First-principles data

the hexagonal ScWCN (10-10) surface in P63mc was studied in r²SCAN, where its work function equals 3.73 eV.
Within r²SCAN, the orthorhombic Ni3GaAlSi4 (100) surface in Imm2 (spin polarization neglected) is found to have a work function of 4.79 eV.
Within GGA-PBEsol, the (001) surface of RaRhAl4 in Pmma is found to have a work function of 2.08 eV.
Within r²SCAN, the (331) surface of CoNiBe2 in Fm-3m (no spin) is found to have a work function of 4.85 eV.
The (10-10) surface of D019 WIr3 in P63/mmc was studied in r²SCAN, where its work function equals 5.18 eV.
Within r²SCAN, the cubic Nb4Co3NiSn4 (100) surface in P-43m (spin polarization neglected) is found to have a work function of 4.18 eV.
the hexagonal YNi2Zn3 (20-21) surface in P6/mmm (spin polarization neglected) was studied in r²SCAN, where its work function equals 4.16 eV.
the tetragonal HfGa2Al (111) surface in P4/mmm was studied in r²SCAN, where its work function equals 4.30 eV.
the hexagonal CeNi3 (10-10) surface in P63/mmc (spin polarization neglected) was studied in r2SCAN+rVV10, where its work function equals 3.05 eV.
Within r²SCAN, the hexagonal MgRh2Ga (21-30) surface in P63/mmc is found to have a work function of 4.37 eV.
Within r²SCAN, the orthorhombic Ti3AlSi5 (133) surface in Cmcm is found to have a work function of 4.33 eV.
the orthorhombic TiNbAl2 (021) surface in Cmmm was studied in r²SCAN, where its work function equals 4.47 eV.
the cubic Os2TiSn (110) surface in Fm-3m was studied in r2SCAN+rVV10, where its work function equals 4.58 eV.
The (110) surface of Mg2RhCuSb2 in I-42d was studied in r2SCAN+rVV10, where its work function equals 4.32 eV.
Within r²SCAN, the (10-10) surface of Cu2Al2Ge in P-3m1 is found to have a work function of 4.51 eV.
The (102) surface of La3GeTe2 in Fddd was studied in r2SCAN+rVV10, where its work function equals 3.01 eV.
the rhombohedral LuNi3Cu2 (11-20) surface in R3m (spin polarization neglected) was studied in r²SCAN, where its work function equals 4.00 eV.
the cubic HfRe (110) surface in Fd-3m was studied in GGA-PBEsol, where its work function equals 4.30 eV.
Within r²SCAN, the tetragonal TaIr8 (110) surface in I4/mmm is found to have a work function of 5.24 eV.
Within r²SCAN, the orthorhombic CaYPt (010) surface in Pnma is found to have a work function of 2.80 eV.
Within r²SCAN, the orthorhombic ScMnCo (101) surface in Imma is found to have a work function of 3.18 eV.
The (113) surface of Sr2CoGeO6 in P4/mmm was studied in r²SCAN, where its work function equals 5.43 eV.
Within r²SCAN, the (012) surface of Ti2GeSi3 in Pmmn is found to have a work function of 4.86 eV.
The (0001) surface of Hf2Zr2HgC3Bi2 in P-3m1 was studied in r²SCAN, where its work function equals 4.47 eV.